According to HSE06, F on O's site next to Nb on Hf's site in monoclinic HfO2 (space group P21/c) (charge 0, spin 1, on the O site with 3 Hf at a mean 2.08 Å, about C1 symmetry, nucleus: Hf with 7 O at 2.05 to 2.26 Å, 3.35 Å from the atom with the most spin) (remark: hardly checked against measurements for such a metal; the isotropic part lacks core polarization) has an A_iso(¹⁷⁷Hf) of 7.24 MHz and a ¹⁷⁷Hf anisotropic hyperfine parameter b (A∥ = a + 2b) of -0.19 MHz.